Computed values

## Mg$_{2}$SnN (P6$_{3}$/mmc, No. 194)
DFT (r2SCAN) results
volume: 17 Å³ per atom

## Hf$_{2}$Ta$_{2}$Al$_{3}$ (P6/mmm, No. 191), (10$\bar{1}$2) slab
DFT (r2SCAN) results
work function: 4.1 eV

## pyrite-type PtBi$_{2}$ (Pa$\bar{3}$, No. 205)
DFT (r2SCAN) results
shear modulus: 33 GPa
Young's modulus: 90 GPa

## V$_{2}$GeC (P6$_{3}$/mmc, No. 194)
DFT (r2SCAN) results
magnetic moment: 0.0 μB per atom

## ScFe$_{2}$Si$_{2}$ (Pbcm, No. 57)
DFT (r2SCAN) results
density: 5.37 g/cm³
energy above competing phases: -45 meV/atom
cohesive energy: 5.11 eV/atom

## AgZn3GaS5 (C2221)
r²SCAN+rVV10 results
bulk modulus: 78 GPa

## TiAg$_{3}$ (P4/nmm, No. 129)
DFT (r2SCAN) results
shear modulus: 36 GPa
Young's modulus: 97 GPa

## L12 Sc$_{3}$In, (111) slab
DFT (r2SCAN) results
surface energy: 1.2 J/m²

## TlBa2CuHgO5 (I4mm)
DFT (r2SCAN) results
volume: 18 Å³ per atom

## Th2S3-type Ti$_{2}$O$_{3}$ (Pnma, No. 62)
r²SCAN+U results
formation energy: -3.1 eV per atom
expt.: Ti2O3 (β, R-3c): formation enthalpy = -1520.9 kJ/mol (298 K)

## CdAlSbTe (R3m, No. 160)
DFT (r2SCAN) results
volume: 32 Å³ per atom

## Sr$_{3}$CaS$_{4}$ (Cmmm, No. 65)
r²SCAN+rVV10 results
volume: 26 Å³ per atom

## CdZn3S4 (P-43m)
hybrid DFT (HSE06) results
formation energy: -0.9 eV per atom

## MnFe3Si4 (R3)
r²SCAN+DMFT at 600 K with a fixed double counting, paramagnetic results
paramagnet's gap by DMFT: 0.0 eV
mass enhancement by DMFT: 1.47
largest instantaneous local moment along one axis by DMFT: 1.83 μB
paramagnet's largest lasting local moment along one axis by DMFT: 0.46 μB

## Ni$_{21}$B$_{6}$Sb$_{2}$ (Fm$\bar{3}$m, No. 225)
DFT (r2SCAN) results
formation energy: -0.2 eV per atom

## CaBi$_{6}$V$_{4}$O$_{20}$ (P$\bar{1}$, No. 2)
hybrid DFT (HSE06) results
theoretical band gap: 4.2 eV